Computed values

- magnesium oxide [Fm3̄m], B substitutional on Mg paired with a Li substitutional on Mg, charge -1, spin 1/2, about Cs symmetry, nucleus: Li with 6 O at 2.06 to 2.18 Å and 1 B at 2.50 Å, part of the defect, 2.5 Å from the atom with the most spin: r²SCAN on HSE06 geometries a_iso(⁷Li) 3.06 MHz, anisotropic ⁷Li hyperfine constant b (A∥ = a + 2b) 0.85 MHz, ⁷Li quadrupolar coupling constant CQ 0.02 MHz, integrated spin magnetization in the atom's Voronoi volume 0.004 electrons
- monoclinic gallium oxide, Li substitutional on Ga paired with a Zn substitutional on Ga, charge 0, spin 1/2, on the Ga site with 4 O at a mean 1.84 Å and the Ga site with 4 O at a mean 1.84 Å, about C1 symmetry, nucleus: Li with 4 O at 1.85 to 2.11 Å, part of the defect, 1.93 Å from the atom with the most spin: PBEsol on HSE06 geometries a_iso(⁷Li) -2.42 MHz, anisotropic ⁷Li hyperfine constant b (A∥ = a + 2b) 1.97 MHz, ⁷Li quadrupolar coupling constant CQ 0.25 MHz, integrated spin magnetization in the atom's Voronoi volume -0.002 electrons